Calculated properties

Task: estimate the LDA result for KTlInF$_{7}$ (Amm2) (remark: doubtful: it includes the strain energy of another functional's geometry).
Answer: energy of mixing ΔE$_{mix}$ (reference states: KTl$_{2}$F$_{7}$ and KIn$_{2}$F$_{7}$, both in space group Cmmm) 4.402 meV per atom